First-principles data

formula, space group, system, theory, volume [Å³ per atom]
Ag1 V1 Zr1, "P4/nmm, #129", -, HISS+SOC, 17.9
ordered Mg0.75Cd0.25Te, "P-43m, #215", uniaxial strain ε = -1.5% along [111], r2SCAN meta-GGA, 33.9
CoIr7, Fm-3m, -, r2SCAN meta-GGA, 13.9
Sc2SbTe, P4/mmm, -, DFT (PBEsol), 24.4
Hg1 Pb3 S1 Te3, "Pm, #6", -, DFT-LDA, 35.0
In1 Sn1 Zr1, "Cmcm, #63", -, HSE12s, 22.5
TiTa2Pt, Ama2, -, HSE06 hybrid DFT, 16.6
DyCoSi3, I4mm, -, DFT (PBEsol), 15.1
ordered PbSe0.5S0.5, "P4/mmm, #123", -, PET-OMAD-S (machine-learned potential), 27.1
Ba1 Co2 Ge2, "I4/mmm, #139", -, SOGGA, 18.5
Pb3 Se5 Te1 Zn3, "P3m1, #156", -, DFT (PBEsol), 30.0
ordered Hf0.75Zr0.25H2, "I4/mmm, #139", -, r2SCAN meta-GGA, 8.7
In1 Sb1 Sn1, "P3m1, #156", uniaxial strain ε = +1.5% along [0001], DFT-LDA, 27.9
Li2AuSi, F-43m, -, BEEF-vdW, 14.2
Cu2 Ge1 S3, "Imm2, #44", -, optPBE-vdW, 19.3
Cl6 In1 K2 Sc1, "R-3, #148", -, r2SCAN meta-GGA, 30.9